DFT results

* Ca6LaLiO24Ti8 (space group Pm): PBE0 formation energy from the elements -3.27 eV atom⁻¹
* ordered Ba0.5Ca0.5Sc3Au4Ge4 (space group P3): r²SCAN formation energy from the elements -0.73 eV atom⁻¹
* GePt5Sc (space group P4/mmm): r²SCAN formation energy from the elements -0.74 eV atom⁻¹
* Ga2O7Ti2 (space group P21/c): r²SCAN formation energy from the elements -2.67 eV atom⁻¹
* CsTi28B32O8N8 (space group R-3m): r2SCAN+rVV10 formation energy from the elements -1.65 eV atom⁻¹
* Al2Ca2IrPd7 (space group Pmmm): r²SCAN formation energy from the elements -0.61 eV atom⁻¹
* Na8O6Sn (space group R-3): r²SCAN formation energy from the elements -1.53 eV atom⁻¹
* Ba3SiTe5 (space group Pna21): r²SCAN formation energy from the elements -1.43 eV atom⁻¹
* BiF8In (space group C2/c): HSE06+D3 formation energy from the elements -2.13 eV atom⁻¹
* AuNb2O10RbTi2 (space group P21/m): r²SCAN formation energy from the elements -2.71 eV atom⁻¹
* N6Sr3Ti2Zr (space group Pmmn): r²SCAN formation energy from the elements -1.58 eV atom⁻¹
* AsB7K4Nb4O24 (space group P1): r²SCAN formation energy from the elements -2.61 eV atom⁻¹
* La4O13Si4 (space group P-1): LDA formation energy from the elements -3.44 eV atom⁻¹
* CdSnSr (space group P-62m): r²SCAN formation energy from the elements -0.60 eV atom⁻¹
* olivine-type Ca2S4Sn: r²SCAN formation energy from the elements -1.62 eV atom⁻¹
* Hf4S12Sc2Sr (space group C2/m): r²SCAN formation energy from the elements -1.99 eV atom⁻¹
* As3Se6Y7 (space group R-3): r²SCAN formation energy from the elements -2.05 eV atom⁻¹
* K2RbSc9Te12 (space group C2/m): r2SCAN+rVV10 formation energy from the elements -1.42 eV atom⁻¹
* WFeAs4 (space group P21/c): LDA formation energy from the elements -0.05 eV atom⁻¹
* Ga8HTi8Zn16 (space group Pm), nonmagnetic calculation: r²SCAN formation energy from the elements -0.34 eV atom⁻¹
* TlBa7V16O40(SeO3)8 (space group Pm): r²SCAN formation energy from the elements -2.25 eV atom⁻¹
* hexagonal gadolinium indate: r²SCAN formation energy from the elements -2.79 eV atom⁻¹
* Pt3Sc2Sm3 (space group P63/mcm): r²SCAN formation energy from the elements -1.06 eV atom⁻¹
* As2NaSn2 (space group R-3m): LDA formation energy from the elements -0.25 eV atom⁻¹